{"compound": "VWMn₂Fe₂AlSi", "space_group": "No. 115", "system": "neutral v_Fe, Fe-rich", "method": "r²SCAN", "defect formation enthalpy ΔHf [eV]": 1.93}
{"compound": "Cs₃Bi₇O₉Te₃", "space_group": "No. 147", "system": "neutral V_Bi, Bi-rich", "method": "r²SCAN", "defect formation enthalpy ΔHf [eV]": 1.53}
{"compound": "Si39C41", "space_group": "P-4", "system": "neutral Si vacancy, Si-rich", "method": "r²SCAN", "defect formation enthalpy ΔHf [eV]": 5.14}
{"compound": "Gd₂Ge₂O₇", "space_group": "No. 227", "system": "neutral V_O, O-rich", "method": "HSE06", "defect formation enthalpy ΔHf [eV]": 5.30}